Calculated properties

* tetragonal Hf2Mn (I4/mmm, #139): HSE06 lowest optical phonon at the zone centre (negative if imaginary) 99.53 cm⁻¹